* baddeleyite (ZrO$_{2}$), chlorine–vacancy complex (Cl$_{O}$–V$_{O}$), -1 charge state, on the oxygen site with 3 zirconium neighbors between 2.05 and 2.16 Å: r2SCAN meta-GGA Bader charge of Zr (one atom 4.3 Å from the defect's centre, the lower in value of 2 sorts there) 2.42 e, Bader charge of Zr (one atom 4.3 Å from the defect's centre, the higher in value of 2 sorts there) 2.63 e, Bader charge of Zr (one atom 5.1 Å from the defect's centre) 2.60 e, Bader charge of O (one atom 5.6 Å from the defect's centre) -1.30 e